Simulation summary

SbAlP2 (R3m) by PBE → volume 26.8 Å³/atom
NiPtFe (P3m1, No. 156), -1% biaxial strain in the (0001) plane by PBEsol → net moment 1.25 μB/atom
BiNbBr8 (C2/m), +0.75% biaxial strain in the (001) plane by PBE+D3(BJ) → volume 32.5 Å³/atom
GeHf5N8 (R-3m, No. 166) by r²SCAN → volume 12.7 Å³/atom